formula  space group  theory  result
La₃In  P6₃/mmc  r²SCAN  field gradient Vzz (La) -6.40 ×10²¹ V/m²; field gradient's asymmetry (La) 0.71; quadrupole coupling size (La) 31.9 MHz; highest NQR line (La) 6.47 MHz; field gradient Vzz (In) -1.45 ×10²¹ V/m²; field gradient's asymmetry (In) 0.00
Co₃(SeO₃)₃·H₂O  P1̄  r²SCAN+U  energy above hull 0.0 meV/atom; density 4.15 g/cm³
thallium calcium bromide  Cmcm  r²SCAN+rVV10  mean Bader charge (Tl) 0.71 e; mean Bader charge (Ca) 1.56 e; mean Bader charge (Br) -0.76 e
CsRb₃P₂O₇  C2/m  r²SCAN  electron density of states mass 0.45 m_e; effective density of conduction states at 300 K 7.5e+18 per cm³; distance to the next conduction band 1.29 eV; hole mass 6.6 m_e; hole density of states mass 6.9 m_e; effective density of valence states at 300 K 4.6e+20 per cm³
Mg₆AgAu₃  P2₁/m  r²SCAN  states at Fermi level with spin-orbit coupling 0.28 per eV per atom
InW₄Se₈  F4̄3m  r²SCAN  electrons per atom (filled shells, In 5s) 1.0; band centre from the valence band top (filled shells, In 5s) -7.10 eV; electrons per atom (filled shells, In 5p) 1.6; electrons per atom (filled shells, W 5d) 5.0; band centre from the valence band top (filled shells, W 5d) -2.69 eV; electrons per atom (filled shells, Se 4p) 4.4
Ta₂V₃Mn  R3̄m  r²SCAN  net magnetic moment 0.00 μB per atom
MnFeS3  P21/m  r²SCAN  shear modulus 30.9 GPa; Young's modulus 78.5 GPa; Poisson ratio 0.27; density 4.01 g/cm³; hydrostatic bulk modulus 55.5 GPa; universal anisotropy index 0.94
Rb₃MgI₅  I4/mcm  r²SCAN+rVV10  nearest neighbours (Mg–I) 2.70 Å; nearest neighbours (Rb–I) 3.59 Å
KUVO6  P21/c  r²SCAN  energy above hull 9 meV/atom; cohesive energy 6.02 eV/atom; density 4.69 g/cm³; formation energy with spin-orbit coupling -2.924 eV/atom
EuPdCd  Pnma  r²SCAN  site moments (Eu) 6.81 μB; site moments (Pd) -0.04 μB
AuSe₂O₅  C2/c  r²SCAN+rVV10  volume 14.9 Å³ per atom